{"formula": "ScIrGa2", "sg": "Cmcm", "case": "at 4.5 gigapascals", "xc": "DFT-HSE06", "remark": "without LO-TO splitting", "highest Γ-point phonon frequency [cm⁻¹]": 247}
{"formula": "Nb6Mo", "sg": "C2/m", "xc": "GFN1-xTB (tight binding)", "lowest ω_opt(Γ) (< 0 if imaginary) [cm⁻¹]": 94.02}
{"formula": "YCuMnGe2", "sg": "I-4m2", "case": "uniaxial [110] strain of -0.75%", "xc": "r²SCAN+rVV10", "volume [A^3/atom]": 17.2}
{"formula": "LiAl2", "sg": "Fm-3m", "xc": "DFT (LDA)", "lowest ω_opt(Γ) (< 0 if imaginary) [cm⁻¹]": 210.9}
{"formula": "Hf2RhAu3", "sg": "P4mm", "case": "+1% uniaxial strain along [110]", "xc": "DFT-PBEsol", "lowest ω_opt(Γ) (< 0 if imaginary) [cm⁻¹]": 67.39}
{"formula": "Nb3Mo3RuRh", "sg": "Pmm2", "xc": "HSEsol", "volume [A^3/atom]": 15.5}
{"formula": "Cd3Zn2Se3STe", "sg": "Cm", "xc": "optB88-vdW", "remark": "doubtful: the gap is so narrow that the bands may be inverted", "m_h* (harmonic average over directions) [mₑ]": 0.534}
{"formula": "AuInS2", "sg": "P-4m2", "xc": "DFT-PBEsol", "lowest ω_opt(Γ) (< 0 if imaginary) [cm⁻¹]": -31.82}
{"formula": "La3YS4", "sg": "Cmmm", "xc": "r²SCAN+SOC", "ΔE_f [eV/atom]": -2.41}
{"formula": "Hf4C3N", "sg": "Cmmm", "xc": "HSE03+SOC", "density of electronic states g(E) within roughly 0.2 eV on either side of the Fermi level [states/eV per atom]": 0.136}
{"formula": "InAl3N3P", "sg": "Pm", "case": "-2.25% equibiaxial strain in (001)", "xc": "LAK", "calculated lowest direct bandgap [eV]": 0.487}
{"formula": "CuZr2As3", "sg": "P-4m2", "xc": "PET-OMat-S (machine-learned potential)", "volume [A^3/atom]": 18.7}
{"formula": "CsAuF6", "sg": "R-3m", "case": "-1% equibiaxial strain in (0001)", "xc": "DFT-PBEsol", "volume [A^3/atom]": 18.5}
{"formula": "TiAu2Al", "sg": "P63/mmc", "xc": "PET-OMat-S (machine-learned potential)", "lowest ω_opt(Γ) (< 0 if imaginary) [cm⁻¹]": 41.45}
{"formula": "SiN", "sg": "Pnnm", "xc": "AFQMC", "E_coh [eV/atom]": 5.782}
{"formula": "ordered Mg0.75Zn0.25Te", "sg": "I-42m", "xc": "DFT-PBEsol", "volume [A^3/atom]": 32.0}